Simulation summary

formula, symmetry, functional, mean atomic volume [Å3/atom]
Chevrel-phase Mo3MgSe4, P-1, r2SCAN meta-GGA, 20.9